Calculated properties

the reaction CHOH* → HCO* + H* on Ir(100); rev-vdW-DF2 (remark: this method missed its lab check); activation barrier from the adsorbed reactant: 0.48 eV
reaction Rh(acac)(CO)2* → Rh(CH3C(O)CHC(CH2)O)(CO)2* + H* on Rh(211) precovered with 11.2 H per nm², 1.78 nm² cell, acac: acetylacetonate; r2SCAN+rVV10//rev-vdW-DF2 (remark: the same calculation in rev-vdW-DF2 missed its lab check on clean surfaces' barriers; the barrier may be too high, as the path starts above the reactants' lowest state; the slab's lower magnetic state isn't used); activation barrier from the adsorbed reactant: 0.80 eV; energy of the transition state relative to the gas-phase reactant: -2.95 eV; energy of the transition state less that on the clean surface, both relative to the gas: 1.34 eV
conversion of adsorbed Mo((CH₃)₃CN)2(N(CH₃)₂)2 into Mo((CH₃)₃CN)2(CH₃NCH₂)(N(CH₃)₂) and an H atom, both adsorbed, on molybdenum (321) precovered by 16.2 B atoms per square nanometre, 1.67 nm² cell; rev-vdW-DF2 (remark: this method missed its lab check on clean surfaces' barriers; an adsorbed state may be short-lived; the barrier may be far too high, as the path may not begin at the reactant's lowest pose; only an estimate, as no saddle converged); activation barrier from the adsorbed reactant: 1.52 eV
dissociation of adsorbed SiBrCl into adsorbed SiBr and Cl on Mo/Si-terminated tetragonal MoSi₂(110); r2SCAN+rVV10//rev-vdW-DF2 (remark: the same calculation in rev-vdW-DF2 missed its lab check; the saddle is mainly another motion than the bond's breaking); activation barrier from the adsorbed reactant: 0.42 eV
reaction chd* → cyclo[CH2CHCHCHCHCH]* + H* on Ru(0001) precovered with 1.3 cod per nm², 1.59 nm² cell, chd: 1,3-cyclohexadiene, cod: 1,5-cyclooctadiene; rev-vdW-DF2 (remark: this method missed its lab check on clean surfaces' barriers; an adsorbed state may be short-lived; the top lies below the separated reactants or products); activation barrier from the adsorbed reactant: -0.01 eV
scission of surface-bound Al(CH₃)Cl₂ into surface-bound AlCl₂ and CH₃ on the Al/Ru termination of RuAl(110); rev-vdW-DF2 (remark: this method missed its lab check); activation barrier from the adsorbed reactant: 0.31 eV; energy of the transition state relative to the gas-phase reactant: -1.82 eV
the reaction Zn(C2H5)F* → Zn(C2H5)* + F* on Pt(111); RPBE//rev-vdW-DF2; activation barrier from the adsorbed reactant: 0.17 eV; energy of the transition state relative to the gas-phase reactant: -0.02 eV
Ni(PF₃)₄* → Ni(PF₃)₃* + PF₃* on the (110) face of NiAl, Al/Ni-terminated, with 1.8 PF₃ nm⁻² preadsorbed, 1.64 nm² cell; optB88-vdW//rev-vdW-DF2 (remark: the same calculation in rev-vdW-DF2 missed its lab check on clean surfaces' barriers); activation barrier from the adsorbed reactant: 1.16 eV; energy of the transition state relative to the gas-phase reactant: 0.34 eV; energy of the transition state less that on the clean surface, both relative to the gas: -0.23 eV
I-elimination step SiI₃N(C(CH₃)(NCH₃))(CH₃)(ad) → SiI₂N(C(CH₃)(NCH₃))(CH₃)(ad) + I(ad) on the Co/Si termination of CoSi₂(110); RPBE//rev-vdW-DF2 (remark: a lower, chelated state may have been missed; the saddle has no imaginary mode on a rigid slab; DFT didn't follow the whole path; the reactant is unbound in this method, so this means little); activation barrier from the adsorbed reactant: 0.08 eV
the reaction Cu(hfac)(cod)* → Cu(CF3C(O)CC(CF3)O)(cod)* + H* on Al-terminated θ-CuAl2(001) precovered with 13.7 H per nm², 1.83 nm² cell, cod: 1,5-cyclooctadiene, hfac: hexafluoroacetylacetonate; RPBE//rev-vdW-DF2 (remark: the surface itself rearranges; the layer rearranges into a higher form than its reference, and a lower one may exist; an adsorbed state may be short-lived; it may split as it lands; may include a further rebuilding of the surface); activation barrier from the adsorbed reactant: 3.70 eV